Simulation summary

ordered Sr0.25Ca0.75O (Pm-3m), biaxially strained by +2% in the (001) plane by r2SCAN+D3(BJ)-ATM -> static dielectric constant κ 21.8
ordered MgAs0.5P1.5 (C2) by DFT (PBEsol) (remark: doubtful) -> static dielectric constant κ 13.6
B2PAs (P-4m2), at 8 GPa by DFT (PBEsol) (remark: doubtful) -> static dielectric constant κ 9.8
Na2TlPS4 (I-42m) by SG4 -> static dielectric constant κ 23.3